DFT results

Formula, Space group, Functional, Specific heat at constant volume at 298 K [kJ/(kg K)]
SnSc₃S₆, "R3̄, no. 148", r2SCAN meta-GGA, 0.508
CaAlSiH, P3m1, r2SCAN meta-GGA, 0.752
Na₃K₂P₃O₁₀, "C2/c, no. 15", r2SCAN meta-GGA, 0.797
Cu₂Y₂O₂TeS, "P4mm, no. 99", r2SCAN meta-GGA, 0.357
BiNbO4, C2/c, r2SCAN meta-GGA, 0.325
VNiMg₃₀O₃₂, "P4/mmm, no. 123", r2SCAN+U, 0.871
ZnMn₃O₇·3H₂O, "R3̄, no. 148", r2SCAN+U+rVV10, 0.750
M-NbGdO₄, -, r2SCAN meta-GGA, 0.365
TaInO₄, "C2/m, no. 12", r2SCAN meta-GGA, 0.317
SrBr₂, "Pnma, no. 62", r2SCAN+rVV10, 0.296
pyrophanite (TiMnO₃), -, r2SCAN+U, 0.635
GaAl3N4, Cm, r2SCAN meta-GGA, 0.601